Crystal  Space group  Case  Method  Remark  Result
tetragonal In1 Ir2 Nb2 Sb1  I$\bar{4}$2d  -  HSE06 + spin-orbit coupling  -  undoped electrical conductivity over relaxation time at 600 K 0.00035 ×10¹⁸ per Ω m s; undoped electrical conductivity over relaxation time at 900 K 0.017 ×10¹⁸ per Ω m s
orthorhombic Au1 Cu1 Ni1 O4  Imma  600 K  r2SCAN+U  metallic, and in good metals electrons carry most of the heat; the lattice part leaves out scattering by electrons, so may be too high  lattice thermal conductivity along the a axis within a single 100 nm grain 2.6 W/(m·K); intragranular κ$_{lat}$ along the b axis (grain size 100 nm) 3.1 W/(m·K); lattice thermal conductivity along the c axis within a single 100 nm grain 2.7 W/(m·K)
monoclinic Cu1 Ga5 Te8  C2  -  r2SCAN and r2SCAN+rVV10  -  clamped-ion dielectric permittivity ε(∞) 10.5; lattice contribution to the static dielectric constant 2.57; index of refraction 3.25; n$_{max}$ − n$_{min}$ 0.054; sub-gap reflectivity R 0.280; electronic polarizability volume 75.6 Å³ per formula unit
InSiTe3  P-31m  electrons  PBEsol on HSE06 bands + spin-orbit coupling  -  drift mobility at 300 K 120 cm² V⁻¹ s⁻¹; μ$_w$ (300 K) 120 cm² V⁻¹ s⁻¹; diffusion constant at 300 K 3.1 cm²/s; τ$_m$(300 K) 25 fs; percent of resistivity from LA and TA phonons (rounded to the nearest 5%) 10; conductivity effective mass at 300 K 0.38 m_e
monoclinic As3 Cd2 Ge2 P1  C2  -  r2SCAN+rVV10 and r2SCAN  -  electron Fröhlich coupling constant 0.052; electron-polaron binding energy E$_b$ 1.5 meV; electron effective mass including polaronic renormalisation 0.042 m_e; hole Fröhlich parameter α$_h$ 0.103; hole polaron binding energy 3.0 meV; average longitudinal optical (LO) phonon energy 29 meV
zinc-blende GaN  F$\bar{4}$3m  electron carriers  r2SCAN + spin-orbit coupling  -  peak thermoelectric power factor per relaxation time at 300 K 1.7 ×10¹⁰ W/(m K² s); peak thermoelectric power factor per relaxation time at 600 K 4.6 ×10¹⁰ W/(m K² s); peak thermoelectric power factor per relaxation time at 900 K 8.3 ×10¹⁰ W/(m K² s)
monoclinic Bi1 K2 La1 Te4  P2/m  -  r2SCAN+rVV10  -  K-projected ⟨ω$_{ph}$⟩ 109 cm^-1; La-projected ⟨ω$_{ph}$⟩ 99 cm^-1; Bi-projected ⟨ω$_{ph}$⟩ 64 cm^-1; Te-projected ⟨ω$_{ph}$⟩ 87 cm^-1
Th3P4-type Th$_3$Sb$_4$  -  600 K  r2SCAN+rVV10  -  third-order anharmonic force in classically sampled thermal configurations as a percent of the harmonic force 22; % of heat-carrying phonon scattering from 4ph processes 9; percent of lattice heat conduction due to interband phonon tunneling 13